First-principles data

## Zr (No. 194), Ir dissolved
PBEsol on r2SCAN geometries results
remark: the same calculation in r2SCAN missed its lab check on differences between solutes
activation energy for vacancy-mediated diffusion at equilibrium, referenced to the most stable site: 2.94 eV